DFT results

cubic ZnIrYLa (F$\bar{4}$3m), Ba substituting for La, on 1 of 8 sublattice sites; HSE06 hybrid DFT; DOS within ~0.4 eV of E$_{F}$ 0.460 states/eV per atom
Sr2La2CoTe2O12 (R-3); MACE-MPA-0 (machine-learned potential); compression modulus 101 GPa
tetragonal Ag$_{2}$SrBaTe$_{2}$F$_{2}$ (P4mm), Cl substituting for F, on 1 of 8 sublattice sites; HISS+SOC; theoretical largest energy gap near the Fermi level 2.370 eV; theoretical ε(lowest unoccupied) − ε(highest occupied) 2.370 eV
monoclinic Cu$_{4}$Ca$_{3}$Si$_{2}$ (010) surface (C2/m), film 6.0 angstroms in thickness; AM05; E$_{vac}$ − E$_{F}$ 3.04 eV
rhombohedral ZnMgAlSbO$_{6}$ (R3); SevenNet-l3i5+D3(BJ) (machine-learned potential); VRH shear modulus G 96.40 GPa; aggregate Young's modulus Y (VRH) 246.8 GPa; second-order elastic constant C$_{11}$ 346.3 GPa; second-order elastic constant C$_{12}$ 137.2 GPa; second-order elastic constant C$_{13}$ 110.1 GPa; second-order elastic constant C$_{33}$ 287.3 GPa
tetragonal Cu$_{2}$Zr$_{2}$GeSiSb$_{2}$ (P$\bar{4}$m2), neutral Zr-on-Ge antisite defect, supercell of 32 atoms; r2SCAN+D3(BJ); DOS within ~0.4 eV of E$_{F}$ 0.358 states/eV per atom
monoclinic Al$_{8}$Cd$_{2}$Sb$_{2}$AsP$_{5}$Se$_{2}$ (Pm); DD-r2SCANH; theoretical bandgap 1.54 eV
monoclinic VBa$_{2}$S$_{4}$ (P2$_{1}$/m), Nb substituting for vanadium, on 1 of 4 sublattice sites; optB88-vdW; DOS within ~0.4 eV of E$_{F}$ 0.351 states/eV per atom; spin polarization ratio near the Fermi energy 83.88 %; net spin magnetisation per cell 3.988 μ_B; maximum site-projected spin moment 1.462 μ_B